Computed values

Calculations on BiMgRaH (No. 156) with GGA-PBEsol yield a lowest optical phonon at the zone centre (negative if imaginary) of 67.40 cm⁻¹.

With PET-MAD-S 1.6 (machine-learned potential), we obtain for SnCs₂ClBr₅ (No. 107) a lowest optical phonon at the zone centre (negative if imaginary) of 31.97 cm⁻¹.

With GGA-PBEsol, we obtain for Pt₃RhSr₂Si₄ (No. 115) a lowest optical phonon at the zone centre (negative if imaginary) of 71.51 cm⁻¹.

With PET-OMat-S (machine-learned potential), we obtain for Pd₃CrAs₂ (No. 72) a lowest optical phonon at the zone centre (negative if imaginary) of -32.33 cm⁻¹.

With r²SCAN, we obtain for SnNiCo₂ (No. 123) a lowest optical phonon at the zone centre (negative if imaginary) of 126.7 cm⁻¹.

With PET-OMat-S (machine-learned potential), we obtain for SnInCuSe₄ (No. 74) a lowest optical phonon at the zone centre (negative if imaginary) of 37.44 cm⁻¹.

With GGA-PBEsol, we obtain for Cu₄Co₄Ru (No. 139) a lowest optical phonon at the zone centre (negative if imaginary) of 146.3 cm⁻¹.

With GGA-PBEsol, we obtain for rorisite (CaFCl) (P4/nmm) (+2.4% biaxial strain in the (001) plane, other dimensions held) a lowest optical phonon at the zone centre (negative if imaginary) of 113.9 cm⁻¹.

With GGA-PBEsol, we obtain for Ca₂SrN₂ (No. 164) a lowest optical phonon at the zone centre (negative if imaginary) of 81.52 cm⁻¹, a mean electronic relative permittivity of 6.177 and a long-wavelength refractive index (mean over directions) of 2.485.

Calculations on monoclinic benzene (C₆H₆) (at a pressure of 0.5 GPa) with PET-OMAD-S+D3(BJ) (machine-learned potential) yield a lowest optical phonon at the zone centre (negative if imaginary) of 48.67 cm⁻¹.

Calculations on Fe₂MoVAs₄ (No. 6) with PET-OMat-S (machine-learned potential) yield a lowest optical phonon at the zone centre (negative if imaginary) of 102.5 cm⁻¹.

With GGA-PBEsol, we obtain for ScAlO3 (P63/mmc) a lowest optical phonon at the zone centre (negative if imaginary) of -77.49 cm⁻¹, a mean electronic relative permittivity of 4.182, a long-wavelength refractive index (mean over directions) of 2.045 and a birefringence (extraordinary less ordinary index) of -0.027.

Calculations on BaAgGa6 (P4/mmm) with PET-OMat-S (machine-learned potential) yield a lowest optical phonon at the zone centre (negative if imaginary) of 12.25 cm⁻¹.

With MACE-MPA-0 (machine-learned potential), we obtain for Mo₄Ru₃ (No. 139) (remark: doubtful: it relaxed to a cell whose proportions differ from the given one's by over 8%) a lowest optical phonon at the zone centre (negative if imaginary) of 63.84 cm⁻¹.

Calculations on CuEuSCl (No. 129) with SevenNet-l3i5 (machine-learned potential) yield a lowest optical phonon at the zone centre (negative if imaginary) of 13.82 cm⁻¹.

With GGA-PBEsol, we obtain for Cu₁₁Al (No. 12) a lowest optical phonon at the zone centre (negative if imaginary) of 112.8 cm⁻¹.

With PET-MAD-S 1.6+D3(BJ) (machine-learned potential), we obtain for FrK2AgAu2P2 (C2/m) a lowest optical phonon at the zone centre (negative if imaginary) of 31.95 cm⁻¹.

Calculations on CuSc₃O (No. 127) with LDA yield a lowest optical phonon at the zone centre (negative if imaginary) of 93.95 cm⁻¹.

With MACE-MPA-0 (machine-learned potential), we obtain for Sn₄Ge₂STe₅ (No. 156) a lowest optical phonon at the zone centre (negative if imaginary) of 18.29 cm⁻¹.

Calculations on GePBr (No. 186) with rev-vdW-DF2 yield a lowest optical phonon at the zone centre (negative if imaginary) of -64.61 cm⁻¹.

With GGA-PBEsol, we obtain for Ga₂ZnV (No. 119) a lowest optical phonon at the zone centre (negative if imaginary) of 120.8 cm⁻¹.

With SevenNet-l3i5 (machine-learned potential), we obtain for Cu₂Cd₃LiMg₂ (No. 21) a lowest optical phonon at the zone centre (negative if imaginary) of 31.29 cm⁻¹.

Calculations on Ga2AlPTe3 (Cm) with MACE-MPA-0 (machine-learned potential) yield a lowest optical phonon at the zone centre (negative if imaginary) of 37.17 cm⁻¹.

Calculations on Cs2NaSbClF5 (I4mm) with PET-OMat-S+D3(BJ) (machine-learned potential) yield a lowest optical phonon at the zone centre (negative if imaginary) of 20.22 cm⁻¹.

With rigid-ion Morse (force field), we obtain for SrAl2ZrO6 (R32) a lowest optical phonon at the zone centre (negative if imaginary) of -227.7 cm⁻¹.

Calculations on In₄AuNi₂ (No. 166) with GGA-PBEsol yield a lowest optical phonon at the zone centre (negative if imaginary) of 74.99 cm⁻¹.

Calculations on CrPt2 (Cm) with MACE-MPA-0 (machine-learned potential) yield a lowest optical phonon at the zone centre (negative if imaginary) of 39.16 cm⁻¹.

With LDA, we obtain for Al₂CuPSe₂ (No. 119) a lowest optical phonon at the zone centre (negative if imaginary) of 66.44 cm⁻¹.

Calculations on Ti3WRu3Co (P4mm) with MACE-MPA-0 (machine-learned potential) yield a lowest optical phonon at the zone centre (negative if imaginary) of 67.54 cm⁻¹.

With PET-MAD-S 1.6 (machine-learned potential), we obtain for Sr₄N₂FI (No. 166) a lowest optical phonon at the zone centre (negative if imaginary) of 37.47 cm⁻¹.

Calculations on Co₂Zr₃Sc₂ (No. 12) with PET-OMat-S (machine-learned potential) yield a lowest optical phonon at the zone centre (negative if imaginary) of 83.44 cm⁻¹.

Calculations on monoclinic carbon tetrabromide (No. 15) (at a pressure of 8 GPa) with rVV10 yield a lowest optical phonon at the zone centre (negative if imaginary) of 29.92 cm⁻¹.